At the rev-vdW-DF2 level, the elementary step CH3N(CH2)NH2* + * → CH3N(CH)NH2* + H* on Rh(111) (remark: this method missed its lab check) shows an activation energy (Ea) relative to the adsorbed reactant state of 0.62 eV.
At the r²SCAN+rVV10//rev-vdW-DF2 level, the SiO(a) → O(a) + Si(a) dissociation step on the Mo(110) facet (remark: the same calculation in rev-vdW-DF2 missed its lab check) shows an activation energy (Ea) relative to the adsorbed reactant state of 0.11 eV and an ETS − E(gas-phase reactant) of -3.68 eV.
At the r²SCAN+rVV10//rev-vdW-DF2 level, the formation of TiI2* and an adsorbed nitrogen atom from TiNI2* on nitrogen/titanium-terminated TiN(100) (remark: the same calculation in rev-vdW-DF2 missed its lab check; a much lower path may exist) shows an activation energy (Ea) relative to the adsorbed reactant state of 3.64 eV.
According to optB88-vdW//rev-vdW-DF2, the reaction CH2NH* → CH2N* + H* on Si-terminated C49-TiSi2(021) (axes a < c < b) (remark: the same calculation in rev-vdW-DF2 missed its lab check; the surface itself rearranges) has an activation energy (Ea) relative to the adsorbed reactant state of 0.95 eV.
At the optB88-vdW//rev-vdW-DF2 level, the reaction cyclo[C(CCH2)CCHCHCH]* → cyclo[CCCHCHCH]* + CH2C* on Si-terminated NiSi2(111) (remark: the same calculation in rev-vdW-DF2 missed its lab check) shows an activation energy (Ea) relative to the adsorbed reactant state of 1.61 eV.
According to RPBE//rev-vdW-DF2, the formation of SiH3* and iPr-amd* from SiH3N(C(CH3)(NCH(CH3)2))(CH(CH3)2)* on the CoSi(100) surface terminated by Co and Si atoms (iPr-amd: N,N'-diisopropylacetamidinate) (remark: a lower path, on which other bonds change too, may exist; it probably has a faster way to split) has an activation energy (Ea) relative to the adsorbed reactant state of 1.79 eV and an ETS − E(gas-phase reactant) of 1.55 eV.
According to r²SCAN+rVV10//rev-vdW-DF2, the reaction Mo(NH)(PF3)* → MoN(PF3)* + H* on Mo/N-terminated β-Mo2N(001) (remark: the same calculation in rev-vdW-DF2 missed its lab check; the barrier may be far too high, as the path may not begin at the reactant's lowest pose) has an activation energy (Ea) relative to the adsorbed reactant state of 1.63 eV.
At the r²SCAN+rVV10//rev-vdW-DF2 level, the reaction Ru(dmbd)* → Ru(CH3C(CH)C(CH2)CH3)* + H* on Ru/Si-terminated CsCl-type RuSi(110) (dmbd: 2,3-dimethylbutadiene) (remark: the same calculation in rev-vdW-DF2 missed its lab check) shows an activation energy (Ea) relative to the adsorbed reactant state of 1.11 eV.
According to r²SCAN+rVV10//rev-vdW-DF2, SiHCH2CHCH2(ads) → SiCH2CHCH2(ads) + H(ads) on Si-terminated PtSi(011) (axes b < a < c) (remark: the same calculation in rev-vdW-DF2 missed its lab check) has an activation energy (Ea) relative to the adsorbed reactant state of 0.69 eV.
At the r²SCAN+rVV10//rev-vdW-DF2 level, the surface reaction SiN(ads) → N(ads) + Si(ads) on Al-terminated RuAl(100) (remark: the same calculation in rev-vdW-DF2 missed its lab check) shows an activation energy (Ea) relative to the adsorbed reactant state of 1.28 eV.
At the optB88-vdW//rev-vdW-DF2 level, CH3NCH* → CH3N* + CH* on Al-terminated Al3Ta(110) (remark: the same calculation in rev-vdW-DF2 missed its lab check) shows an activation energy (Ea) relative to the adsorbed reactant state of 0.98 eV.
At the optB88-vdW//rev-vdW-DF2 level, the reaction CHCCHCHC* → CCHCHC* + CH* on W(110) (remark: the same calculation in rev-vdW-DF2 missed its lab check) shows an activation energy (Ea) relative to the adsorbed reactant state of 0.95 eV.
According to rev-vdW-DF2, the elementary step CH2CHC* + * → CHCHC* + H* on Ru(0001) (remark: this method missed its lab check) has an activation energy (Ea) relative to the adsorbed reactant state of 0.33 eV.
At the r²SCAN+rVV10//rev-vdW-DF2 level, H loss from SiH2OCH(CH2N(CH3)2)(CH3)* to give SiHOCH(CH2N(CH3)2)(CH3)* + H* on the Ni-terminated (100) facet of δ-Ni2Si (axis order b < a < c) (remark: the same calculation in rev-vdW-DF2 missed its lab check; the top lies below the separated reactants or products) shows an activation energy (Ea) relative to the adsorbed reactant state of 0.32 eV.
According to RPBE//rev-vdW-DF2, dissociation of adsorbed SiBr3N(CH3)2 into SiBr2N(CH3)2* and Br* on Si-terminated NbSi2(10-12) (remark: the reactant is unbound in this method, so this means little) has an activation energy (Ea) relative to the adsorbed reactant state of 0.45 eV.
At the RPBE//rev-vdW-DF2 level, the reaction CHNH2* → CNH2* + H* on Si/Ti-terminated Ti5Si3(0001) (remark: the program warned about an electronic state; its magnetic state may differ from rev-vdW-DF2's) shows an activation energy (Ea) relative to the adsorbed reactant state of 0.78 eV.